Computed values

Crystal, Symmetry, Case, Functional, Remark, Result
gold, No. 225, "CTB on (111), 2% in-plane biaxial compression", PBEsol on r2SCAN geometries, not checked against measurements, planar fault energy 1.0 mJ/m²
elemental tantalum, No. 229, "CTB on (112), after a lateral shift from the ideal structure", LDA on r2SCAN geometries, not checked against measurements, planar fault energy 280 mJ/m²
gallium mononitride, No. 186, I1-type BSF on (0001), PBEsol on r2SCAN geometries, not checked against measurements, planar fault energy 20.4 mJ/m²
CuPd, Pm-3m, "antiphase boundary on (112), with a shift of 1/2[11-1]", PBEsol on r2SCAN geometries, the same calculation in r2SCAN missed its lab check, planar fault energy 200 mJ/m²
ZnSe, F-43m, "antiphase boundary on (110), after sliding sideways from the ideal structure, under 2% compressive biaxial strain in the plane", r2SCAN meta-GGA, not checked against measurements, planar fault energy 2037 mJ/m²
zinc telluride, No. 216, "hexagonal stacking inclusion, four layers thick, on (111), for the pair of bounding faces", r2SCAN meta-GGA, not checked against measurements, planar fault energy 46.1 mJ/m²; unrelaxed fault energy 47.6 mJ/m²
osmium, No. 194, "I2-type BSF on (0001), ε_xx = ε_yy = +2%, with x and y in the plane", PBEsol on r2SCAN geometries, not checked against measurements, planar fault energy 879 mJ/m²
zinc monosulfide, No. 186, T2-type planar fault (I3) lying on (0001), r2SCAN meta-GGA, not checked against measurements, planar fault energy -13.8 mJ/m²; unrelaxed fault energy -13.4 mJ/m²